Calculations on one H atom captured by the Ta monovacancy in tantalum nitride (Ta5N6) (P6_3/mcm) (the lowest of the inequivalent Ta sites, H next to 1 N) with r2SCAN (remark: the real crystal is probably full of vacancies, unlike this ideal one) yield a Bader charge of H of 0.47 e and a Bader volume of H of 2.2 Å³.